Within DFT-HSE06, the point defect P_{O} in FrO3Sb (space group R-3) (1/18 substitution) is found to have a theoretical largest E_g near the Fermi energy of 2.248 eV, a theoretical energy of the lowest unoccupied state relative to the highest occupied state of 2.248 eV, a net spin magnetic moment per cell of 1 μB and a max. atomic spin moment m_s of 0.594 μB.